compound	method	remark	surface formation energy [J m⁻²]
GdFeO3-type BiRhO3(011) surface	r2SCAN	may be polar	1.27